DFT results

## CoMn2Ge [No. 216], gold incorporated on the cobalt sublattice, 1 out of 8
GGA-PBEsol results
substitution energy: 2.12 eV

## Pt9NbZr2 [No. 123], copper incorporated on the platinum sublattice (site 2 of 4), 1 out of 18
r2SCAN+rVV10 results
substitution energy: 1.57 eV